r2SCAN+rVV10 predicts that Sn$_{2}$Al$_{2}$GaInZn$_{2}$N$_{8}$ (Pc) has a shear elastic modulus of 85 GPa and an elastic modulus of 219 GPa.
r2SCAN+rVV10 predicts that a (110)-oriented Ti$_{8}$Mn$_{6}$O$_{25}$ surface (Pm$\bar{3}$m) has a surface formation energy of 1.3 J/m².
r2SCAN meta-GGA gives Ti6Ru3ZnAl2 (I4/mmm) a volume per atom of 15 Å³/atom.
r2SCAN meta-GGA gives PaCu$_{2}$KSe$_{4}$ (Cm) a formation energy from the elements of -1.1 eV atom⁻¹.
r2SCAN meta-GGA gives a (210)-oriented AlLi$_{8}$ surface (I4/mmm) an electron work function of 3.0 eV.
r2SCAN, of the electrons alone, at long wavelengths gives HfSc$_{2}$O$_{5}$ (C2/c) a n$_{max}$ − n$_{min}$ of 0.100 and an index of refraction of 2.064.
r2SCAN meta-GGA predicts that Bi$_{2}$Gd$_{16}$O$_{27}$ (C2/m) has a volume per atom of 15 Å³/atom.
HSEsol predicts that Al$_{4}$ZrC$_{4}$ (P$\bar{3}$m1) has a calculated minimum direct band gap of 1.21 eV, a bandgap calculated with spin–orbit coupling (SOC) of 0.32 eV, a theoretical density of 3.93 g/cm3 and an energy above the convex hull of competing phases of 25 meV/atom.
r2SCAN meta-GGA predicts that Zn$_{6}$Pd$_{48}$As (Pmm2) has a formation energy from the elements of -0.1 eV atom⁻¹.
the study of adsorption in HSE06 (starting from r2SCAN's structures) gives a (001)-oriented Sc$_{2}$Te$_{3}$ surface (Fddd) an E$_{ads}$ of CO (HSE06) of -0.55 eV.
r2SCAN meta-GGA gives a neutral Ba vacancy in BaMgCdTe3 (Cmcm) (Ba-rich) a defect formation energy of 5.2 eV.
r2SCAN+rVV10 gives Sn$_{3}$S$_{2}$O$_{24}$Se$_{4}$ (P$\bar{3}$) an electron effective mass m* of 0.65 m_e.